tetragonal WTiSi2 (P4mm)
functional: DFT-r2SCAN
E_form: -0.33 eV/atom

pyrochlore Lu2Ti2O7 (Fd-3m), -0.5% biaxial strain in the (001) plane
functional: DFT-HSE06
theoretical energy gap: 4.32 eV

orthorhombic Sr4SeTe3 (Cmmm)
functional: PET-OMat-S (machine-learned potential)
E_form: -1.81 eV/atom

tetragonal In2GeS (I-42d)
functional: DFT (LDA)
E_form: -0.25 eV/atom

wurtzite AlN, +0.75% shear, axes [0001] and [1-100]
functional: DFT-PBEsol
energy difference ΔE with respect to the unstrained lattice: 0.205 meV atom⁻¹
shear stress component: 0.831 GPa

rhombohedral Ba2Ni2In (R-3m), at a pressure of 2 GPa
functional: DFT-PBEsol
a-axis lattice constant: 4.356 Å
cell length c: 26.64 Å
calculated density: 5.767 g cm⁻³
average distance from each atom to its closest neighbor: 2.687 Å
minimum first-shell distance around Ni: 2.550 Å
longest Ni–neighbour distance in the first coordination sphere: 2.894 Å

LiBiTi2O6 (P4mm)
functional: DFT-r2SCAN
remark: doubtful
cell length c: 4.520 Å

tetragonal Y4In2O (I4/mmm)
functional: DFT-PBEsol
VRH shear modulus G: 38.02 GPa
Hill Young's modulus E_H: 97.08 GPa
C11: 146.6 GPa
C12: 45.76 GPa
C13: 38.58 GPa
C33: 117.5 GPa

K2AuCuTe2 (C2/m)
functional: DFT (LDA)
hole effective mass (harmonic mean over directions): 0.357 m_e

orthorhombic Zr5Nb3Pd2 (Amm2)
functional: DFT-HSE06
remark: doubtful: it relaxed to a cell whose proportions differ from the given one's by over 8%
mean atomic volume: 19.8 Å^3/atom

KCa2InI6 (R3)
functional: DFT-PBEsol
ε_s: 8.7

tetragonal Mg3Zn2O5 (I4/mmm), +5.4% shear, axes [001] and [100]
functional: HSE06+BSE
RI at 589 nm (incl. excitons): 1.928